First-principles data

We ran rev-vdW-DF2//r2SCAN+rVV10 on the ligand transfer F* + HCl → Cl* + HF, which hands Cl to a top Zr atom (originally bonded to 5 F and 3 O) on fluorinated m-ZrO2(-111), F areal density 18.0 × 10¹⁴ cm⁻² (1.33 nm² cell) (remark: not checked against measurements; the starting site has a lower form; the surface is metastable, as it has a lower form) and found that its E_ads of the reactant prior to reaction (more negative = stronger binding) is -0.28 eV.
When an In atom (bonded to 5 O at 2.04 to 2.22 Å) in non-crystalline In2O3 (defect-free, quenched sample 2) is calculated with HSE06 on r2SCAN geometries (remark: such values missed their lab check, which had only other elements; a learned potential made the glass), the ¹¹⁵In NMR quadrupolar coupling parameter C_Q is -198 MHz.
When adsorbed CH3Cl on Si-terminated Mo5Si3(110) is calculated with rev-vdW-DF2, the adsorption-induced change in zero-point energy is 0.02 eV, the q_ads (Bader) is -0.04 e, the ΔΦ_ads at an area of 1.01 nm² per adsorbate is -0.88 eV and the highest-frequency harmonic mode of the adsorbate is 3103 cm-1.
We ran DFT-PBEsol on a 2-atom Ir cluster on monolayer 1T-HfS2 (lowest form found, including any reaction with the surface) (remark: the same calculation in r2SCAN+rVV10 missed its lab check; it reacts with the surface, and a lower structure may well be missing) and found that its island binding energy per atom with respect to well-separated adatoms (> 0 if bound) is 1.01 eV, its energy per atom relative to the bulk metal is 1.21 eV and its per-atom atomization energy of the supported cluster, to free atoms and the bare surface is 7.16 eV.
We ran detailed balance with unit sticking on optB88-vdW//rev-vdW-DF2 on BH2OC(CH3)(CHC(CH3)(O)) adsorbed on Rh(111) (remark: the same calculation in rev-vdW-DF2 missed its lab check on binding energies; some starts fell apart, so it may be short-lived) and found that its log10(kd/s⁻¹) for desorption at 200 °C is 0.6, its log10(kd/s⁻¹) for desorption at 300 °C is 3.8 and its log10(kd/s⁻¹) for desorption at 400 °C is 6.1.
When C on Al's site next to N on O's site in α-Al2O3 (R-3c) (charge -1, spin 1/2, about C1 symmetry, nucleus: Al with 5 O at 1.76 to 2.08 Å and 1 N at 1.99 Å, 2.96 Å from the atom with the most spin) is calculated with DD-PBE0 on HSE06 geometries (remark: this charge is never the stable one; the isotropic part lacks core polarization), the ²⁷Al isotropic hyperfine coupling constant is 64.5 MHz and the b(²⁷Al) = (A∥ − A_iso)/2 is 3.80 MHz.
When PCl3 adsorbed on a-HfO2 with an OH site density of 6.7 sites/nm² (1.19 nm² cell) is calculated with ωB97M-V//r2SCAN+rVV10 (remark: not checked against measurements; one patch of a glass that a learned potential made), the energy of molecular adsorption, with negative values meaning bound is -0.87 eV.
When a manganese interstitial defect in diamond (C) is calculated with DFT (r2SCAN), the closest manganese–carbon distance, charge state +1 is 1.74 Å, the closest manganese–carbon distance, charge state 0 is 1.74 Å, the closest manganese–carbon distance, charge state -1 is 1.72 Å and the closest manganese–carbon distance, charge state -2 is 1.71 Å.